{"formula": "In₂GaP₂As", "sg": "Cm, monoclinic", "case": "Pb_In (next to 1 As and 3 P), 1 in 12", "xc": "LDA", "remark": "doubtful", "net magnetic moment of the simulation cell (spin only) [μ_B]": 0.011, "maximum atom-resolved spin moment [μ_B]": 0.001}
{"formula": "MnCoZn₂", "sg": "I4/mmm, tetragonal", "case": "(100) slab, 5.5 Å film", "xc": "SOGGA", "DOS within ~0.2 eV of EF [states/eV per atom]": 0.588, "spin polarization near the Fermi level [%]": -40.16, "maximum atom-resolved spin moment [μ_B]": 3.660}
{"formula": "MgZnSe2", "sg": "Cm", "case": "Cd substituting for Zn (site 1 of 4), 1 in 8", "xc": "HSEsol+SOC", "calculated width of the largest electronic gap close to EF [eV]": 2.571, "calculated HOMO-LUMO energy gap ΔEHL [eV]": 2.571}
{"formula": "Ag6NbSbSe6Te2", "sg": "R3m", "xc": "PBEsol", "excess enthalpy over a mechanical mixture of R3m Ag₃NbSe₃Te and R3m Ag₃SbSe₃Te [meV atom⁻¹]": -0.903}
{"formula": "Y₄InSe₃", "sg": "I4/mmm, tetragonal", "case": "neutral Hᵢ, 32-atom cell", "xc": "HSE06", "DOS within ~0.4 eV of EF [states/eV per atom]": 0.248}
{"formula": "Ba₃RuN₃", "sg": "P6₃/m, hexagonal", "case": "(0001) slab, 10.9 Å film", "xc": "HISS", "remark": "doubtful: the gap is so narrow that the bands may be crossed or inverted", "calculated direct band gap [eV]": 0.058}
{"formula": "HgSe (mercury(II) selenide)", "sg": "Pmn2₁, orthorhombic", "case": "(100) slab, 7.9 Å film", "expt.": "HgSe (F-43m): ionisation energy 5.8 eV (photoelectric threshold)", "xc": "sX-LDA", "remark": "doubtful: a label or description may not fit the structure that was computed", "ionisation energy [eV]": 5.74}
{"formula": "HfTi2In", "sg": "P4/mmm", "case": "Pb substituting for In, 1 in 8", "xc": "OFR2", "remark": "doubtful: it includes the strain energy of another functional's geometry", "substitutional energy [eV]": 0.38}
{"formula": "SrSc2In3", "sg": "P4/mmm", "case": "(101) surface, 13.8 Å film", "xc": "GAM", "electron work function [eV]": 3.25}
{"formula": "La₄Ni₆Pt₂SiGe₇", "sg": "I-42m, tetragonal", "xc": "HSE06", "ΔEf [eV/atom]": -0.84}
{"formula": "Y₂TeSe", "sg": "P4mm, tetragonal", "case": "neutral V_Se, 32-atom cell", "xc": "r2SCAN", "DOS within ~0.4 eV of EF [states/eV per atom]": 0.482}
{"formula": "TiIn₂", "sg": "Cmmm, orthorhombic", "xc": "PBEsol", "DOS within ~0.2 eV of EF [states/eV per atom]": 0.517}
{"formula": "Ti₂Al", "sg": "I4/mmm, tetragonal", "case": "Pb_Al, 1 in 9", "xc": "PBEsol", "substitutional energy [eV]": 0.73}
{"formula": "In₂GaAlSe₆", "sg": "C2/c, monoclinic", "case": "(001) slab, 5.3 Å film", "xc": "r2SCAN", "EA [eV]": 3.94}
{"formula": "ScPdAu₄", "sg": "C2/m, monoclinic", "case": "(010) slab, 12.9 Å film", "xc": "HSE12s", "electron work function [eV]": 4.70}
{"formula": "Ta₂Si (ditantalum silicide)", "sg": "I4/mcm, tetragonal", "xc": "BEEF-vdW", "DOS within ~0.4 eV of EF [states/eV per atom]": 0.588}